Calculated properties

[optB88-vdW//rev-vdW-DF2] the reaction AlClI3* → AlClI2* + I* on Al-terminated D023-ZrAl3(110) (remark: this method puts whole depositions too far uphill): reaction energy with each species adsorbed separately = -1.16 eV
[r²SCAN+rVV10//rev-vdW-DF2] the reaction Ru(C6H6)(chd)* → Ru(chd)* + C6H6* on Al-terminated RuAl(100) precovered with 14.9 Al per nm², 1.61 nm² cell, chd: 1,3-cyclohexadiene (remark: the same calculation in rev-vdW-DF2 missed its lab check on clean surfaces' barriers; the barrier may be too high, as the path starts above the reactants' lowest state; the layer is metastable; DFT didn't follow the whole path): forward activation barrier from the adsorbed reactant = 1.64 eV, saddle-point energy with respect to the gaseous reactant = 0.82 eV
[ωB97M-V/SMD//B3LYP-D4] aqueous-phase Si–N bond cleavage by H2O, aided by NH₃, in the SiO_xN_y model cluster Si(OSiH₃)₂(NH₂)-NHSiH₃, 3 additional explicit H₂O, etchant at 1 mol L⁻¹, associative reaction path (remark: this method missed its lab check; probably overstates the barrier, as another protonated group would leave first; ωB97M-V's Si-N barriers are far below those from measured etch rates): maximum Gibbs energy rise from the reactants or any minimum to a later transition state at 25 °C = 50.8 kJ/mol, decadic logarithm of the Eyring–Polanyi rate per bond in s⁻¹ at 25 °C with etchant at 1 mol dm⁻³ = 3.9
[rev-vdW-DF2] SiH on Ti₅Si₃(0001) with mixed Si/Ti termination, periodic surface cell of 1.44 square nanometres: work function for an areal density of 2.8 adsorbates per nm² = 4.64 eV, work function for an areal density of 6.9 adsorbates per nm² = 4.45 eV, work function for an areal density of 8.3 adsorbates per nm² = 4.48 eV, adsorbate Bader charge, averaged over the adlayer, at 8.3 adsorbates/nm² = -0.29 e, work function for an areal density of 11.1 adsorbates per nm² = 4.52 eV, adsorbate Bader charge, averaged over the adlayer, at 11.1 adsorbates/nm² = -0.23 e
[optB88-vdW//rev-vdW-DF2] reaction Ni(CH2CHCH2)(Cp)* → Ni(Cp)* + CH2CHCH2* on Ni-terminated δ-Ni2Si(100) (axes b < a < c) precovered with 13.4 Si per nm², periodic surface cell of 1.05 square nanometres (remark: the same calculation in rev-vdW-DF2 missed its lab check on clean surfaces' barriers; the surface itself rearranges; it binds differently on the clean surface; the clean surface's value is doubtful): transition-state destabilization relative to the clean surface, both energies referenced to the gas (positive = less stable) = 0.73 eV
[binary-encounter-Bethe (BEB) theory on G0W0 levels//ωB97X-D3(BJ)] gaseous B(CF3)2, name: bis(trifluoromethyl)boron (remark: not checked against measurements): Maxwellian electron-impact ionization rate coefficient at T_e = 2 eV = 5.2e-17 m³/s, Maxwellian electron-impact ionization rate coefficient at T_e = 3 eV = 6.1e-16 m³/s, Maxwellian electron-impact ionization rate coefficient at T_e = 5 eV = 6e-15 m³/s, Maxwellian electron-impact ionization rate coefficient at T_e = 10 eV = 4.7e-14 m³/s
[harmonic transition-state theory on r²SCAN+rVV10//rev-vdW-DF2] the reaction Ta(CH3)3Cl2* → Ta(CH3)2Cl2* + CH3* on Si-terminated TaSi2(10-12) precovered with 7.9 Cl per nm², 1.53 nm² cell (remark: the same calculation in rev-vdW-DF2 missed its lab check on clean surfaces' barriers; the surface itself rearranges; counts from the reactant's rearranged layer; the top may be too high, as its layer is in a higher form than the reactant's; may include a further rebuilding of the surface; DFT didn't follow the whole path; may be too fast, as any rise to the separated fragments isn't counted): log10 of the reactive uptake coefficient at 300 °C, excluding site blocking by the layer = -11.7
[r²SCAN+rVV10//rev-vdW-DF2] the reaction Ir(CH2CHCH2)(CO)3(g) + 3 (CH3)2NNH2(g) → Ir(s) + 3 CH3NCH2(g) + 3 HCN(g) + 3 CO(g) + 11/2 H2(g) (remark: this method missed its lab check, putting depositions too far uphill): electronic energy of reaction = 8.29 eV, free energy change of the reaction at 200 °C, 1 bar of each gas = -0.48 eV, free energy change of the reaction at 300 °C, 1 bar of each gas = -1.96 eV, free energy change of the reaction at 400 °C, 1 bar of each gas = -3.45 eV